Co3Pd5 in P4/mmm, Ir substituting for Co (site 2 of 2), 16.7% Ir; HLE17; near-Fermi-level density of states (DOS, window half-width ≈ 0.4 eV): 0.753 states/eV per atom; spin polarisation of the electronic states near the Fermi level: -58.83 %; total spin magnetic moment of the cell: 14.09 Bohr magnetons; largest single-site spin moment (m_max): 2.111 Bohr magnetons
BaLa3Ag4 in P4/mmm, In substituting for Ag, 1 in 16; r²SCAN+SOC; near-Fermi-level density of states (DOS, window half-width ≈ 0.4 eV): 0.861 states/eV per atom
monoclinic K2BF6 in Cm, no. 8; vdW-DF; near-Fermi-level density of states (DOS, window half-width ≈ 0.4 eV): 0.300 states/eV per atom
rhombohedral Li2OsCl6 in R-3, no. 148, aluminum-on-osmium substitution, on 1 of 4 sublattice sites; DFT-r2SCAN; near-Fermi-level density of states (DOS, window half-width ≈ 0.4 eV): 0.194 states/eV per atom; spin polarisation of the electronic states near the Fermi level: -98.44 %; total spin magnetic moment of the cell: 7 Bohr magnetons; largest single-site spin moment (m_max): 1.488 Bohr magnetons